When intermetallic Mn3Pd7 (C2/m) (ferromagnetic) is calculated with BEEF-vdW, the N(E) within ~0.4 eV of EF is 0.724 states/eV per atom, the degree of spin polarisation around EF is 9.25 % and the largest on-site spin moment is 3.969 μ_B.
When the lanthanum iron mercury oxide La2FeHgO6 (R3) (R3 ordering, 43% unlike pairs) is calculated with r2SCAN meta-GGA (remark: doubtful: the cells may be in different spin or electronic states, so their differences needn't come from the stated change), the N(E) within ~0.4 eV of EF is 0.190 states/eV per atom, the degree of spin polarisation around EF is -81.15 %, the largest on-site spin moment is 1.904 μ_B and the relative energy taking the R-3 atomic ordering with 57% unlike-species pairs as zero is 38.65 meV per atom.
We ran r2SCAN+rVV10 on intermetallic BaMg6Cu2Au2 (Amm2) and found that its N(E) within ~0.4 eV of EF is 0.505 states/eV per atom.
We ran HSE06 hybrid DFT on intermetallic Au6In5Bi (R32) (uniaxial [1-100] strain of +1.5%) and found that its N(E) within ~0.4 eV of EF is 0.315 states/eV per atom, its energy relative to the unstrained structure is 0.324 meV per atom and its axial stress under uniaxial loading (tensile positive) is 0.419 GPa.
When intermetallic PdIn2 (I4/mcm) is calculated with GGA-PBEsol, the N(E) within ~0.4 eV of EF is 0.393 states/eV per atom and the highest phonon frequency at q = 0 for the cell used in the calculation is 207.9 cm^-1.
We ran BEEF-vdW on HfSnTe4 (P-3m1) (at 2 GPa) and found that its N(E) within ~0.4 eV of EF is 0.410 states/eV per atom.
When Sc8AsP3Te4 (R-3m) is calculated with MS0, the N(E) within ~0.4 eV of EF is 0.405 states/eV per atom.
When the ruthenium cobalt nickel silicide RuCoNi2Si8 (R-3m) is calculated with r2SCAN+rVV10, the N(E) within ~0.4 eV of EF is 0.247 states/eV per atom.
When Hf4Ag3Au5 (I4mm) (on the lattice of Ti4Ag3Au5) is calculated with r2SCAN meta-GGA, the N(E) within ~0.4 eV of EF is 0.337 states/eV per atom.
We ran r2SCAN meta-GGA on Zr2Cd3Ga (Fmmm) and found that its N(E) within ~0.4 eV of EF is 0.543 states/eV per atom.
We ran HSE06 hybrid DFT on intermetallic Ni2AuCuSn4 (P312) and found that its N(E) within ~0.4 eV of EF is 0.323 states/eV per atom.
When TiMo3S6Te2 (P3m1) (under biaxial strain of +1.6% in the (0001) plane) is calculated with r2SCAN meta-GGA, the N(E) within ~0.4 eV of EF is 0.235 states/eV per atom.
When the potassium cobalt telluride K2CoTe2 (Ibam) (ferromagnetic) is calculated with optB88-vdW, the N(E) within ~0.4 eV of EF is 0.835 states/eV per atom, the degree of spin polarisation around EF is -48.05 % and the largest on-site spin moment is 1.941 μ_B.
When the barium platinum oxide BaPt4O8 (R-3m) is calculated with PBEsol+SOC (remark: doubtful: a missing or small moment may come from starting with too little spin, or none), the N(E) within ~0.4 eV of EF is 0.680 states/eV per atom.
When the magnesium silver cadmium telluride MgAgCd2Te4 (Ama2) (keeping the MgAgZn2Te4 lattice) is calculated with HSEsol, the N(E) within ~0.4 eV of EF is 0.324 states/eV per atom.
We ran HSE06 hybrid DFT on the scandium silver vanadium telluride Sc3Ag3VTe8 (R-3m) (at 3 GPa) and found that its N(E) within ~0.4 eV of EF is 0.173 states/eV per atom, its degree of spin polarisation around EF is 11.39 % and its largest on-site spin moment is 2.000 μ_B.
We ran SG4 on Ca2ScPt7P3 (I-4m2) and found that its N(E) within ~0.4 eV of EF is 0.305 states/eV per atom.
We ran HSE06 hybrid DFT on intermetallic Cr2Pd3Pt3 (Fmmm) (remark: not the ground state) and found that its N(E) within ~0.4 eV of EF is 0.634 states/eV per atom, its degree of spin polarisation around EF is -21.99 % and its largest on-site spin moment is 3.636 μ_B.
When the hafnium nickel germanide HfNi6Ge6 (P6/mmm) (under biaxial strain of -0.75% in the (0001) plane) is calculated with r2SCAN+SOC, the N(E) within ~0.4 eV of EF is 0.550 states/eV per atom, the energy relative to the unstrained structure is 1.446 meV per atom and the half-trace of the in-plane stress tensor (compression negative) is -2.412 GPa.
When Ta2NbMo3 (I4/mmm) (-2.25% biaxial strain in the (001) plane) is calculated with LDA (VWN), the N(E) within ~0.4 eV of EF is 0.692 states/eV per atom.
When intermetallic ScTiCu4In2 (P4/mmm) (P4/mmm ordering, 33% unlike pairs) is calculated with r2SCAN meta-GGA, the N(E) within ~0.4 eV of EF is 0.592 states/eV per atom and the relative energy taking the P4/mmm atomic ordering with 100% unlike-species pairs as zero is 172.3 meV per atom.
We ran GGA-PBEsol on Mn5B2 (C2/c) (+3% uniaxial strain along [010], other dimensions held) and found that its N(E) within ~0.4 eV of EF is 1.079 states/eV per atom, its degree of spin polarisation around EF is 9.48 %, its largest on-site spin moment is 1.294 μ_B, its energy relative to the unstrained structure is 9.514 meV per atom and its axial stress under uniaxial loading (tensile positive) is 10.76 GPa.
We ran GGA-PBEsol on intermetallic YFeCd5 (P4/mmm) (remark: not the ground state) and found that its N(E) within ~0.4 eV of EF is 0.850 states/eV per atom, its GH is 29.06 GPa, its modulus of elasticity (Hill average) is 76.29 GPa, its highest phonon frequency at q = 0 for the cell used in the calculation is 211.9 cm^-1, its largest on-site spin moment is 2.547 μ_B and its Poisson's ratio from the Hill-averaged bulk and shear moduli is 0.313.
We ran r2SCAN meta-GGA on Be8HfTa3 (Fmmm) and found that its N(E) within ~0.4 eV of EF is 0.326 states/eV per atom, its GH is 145.3 GPa, its modulus of elasticity (Hill average) is 337.3 GPa, its Poisson's ratio from the Hill-averaged bulk and shear moduli is 0.160, its polycrystalline longitudinal sound velocity is 6.197 km s⁻¹ and its transverse acoustic velocity vT in polycrystalline form is 3.941 km s⁻¹.
We ran HSE06 hybrid DFT on intermetallic Sc6IrCo5 (Cmmm) (uniaxial [001] strain of +4.5%) and found that its N(E) within ~0.4 eV of EF is 0.334 states/eV per atom and its degree of spin polarisation around EF is -6.01 %.
When BaFeCoP2 (I-4m2) is calculated with DFT-LDA, the N(E) within ~0.4 eV of EF is 0.585 states/eV per atom.
We ran DFT-LDA on Ca3Mo2O7 (I4/mmm) (on the lattice of Ca3Mn2O7) and found that its N(E) within ~0.4 eV of EF is 0.335 states/eV per atom.
When In5AlN3As3 (P3m1) is calculated with r2SCAN meta-GGA, the N(E) within ~0.4 eV of EF is 0.145 states/eV per atom.
When intermetallic CoPtAgAl3 (I4/mmm) is calculated with HSE06 hybrid DFT, the N(E) within ~0.4 eV of EF is 0.178 states/eV per atom, the degree of spin polarisation around EF is 11.32 % and the largest on-site spin moment is 1.590 μ_B.
We ran GGA-PBEsol on Al8N2P4SbAs (Amm2) (uniaxial [001] strain of -0.75%) and found that its N(E) within ~0.4 eV of EF is 0.074 states/eV per atom, its energy relative to the unstrained structure is 0.230 meV per atom and its axial stress under uniaxial loading (tensile positive) is -0.498 GPa.
We ran GGA-PBEsol on TaNb2Al12 (Cm) and found that its N(E) within ~0.4 eV of EF is 0.425 states/eV per atom.
We ran GGA-PBEsol on the niobium ruthenium iridium oxide Nb2RuIrO8 (Imm2) and found that its N(E) within ~0.4 eV of EF is 0.316 states/eV per atom, its degree of spin polarisation around EF is -18.65 % and its largest on-site spin moment is 0.531 μ_B.